Calculated properties

- ordered Hg0.25Zn0.75S (space group #156), +1% (0001) biaxial strain: r2SCAN meta-GGA electron band mass 0.16 m₀
- ZnHF (space group #31), cell parameters taken from MgHF: TASK strong-absorption edge at α = 10 × 10⁴ cm⁻¹ 4.497 eV, optical reflectance for 589 nm light 8.734 %, refractive index n (λ = 589 nm) 1.839, absorption index k at 589 nm 0.000, refractive index n (λ = 193 nm) 1.354, absorption index k at 193 nm 0.588
- BaSr2Zn3O6 (space group C2): HSE06 hybrid DFT calculated direct gap E_g,dir 3.821 eV, orientationally averaged effective hole mass (harmonic average) 1.897 m₀
- C14H12N2O4 (space group #2): TASK (remark: doubtful) electron band mass 3.53 m₀